crystal  symmetry  functional  formation energy [eV per atom]
Dy<sub>2</sub>CoGe<sub>2</sub>  C2/m, No. 12  PBE  -0.75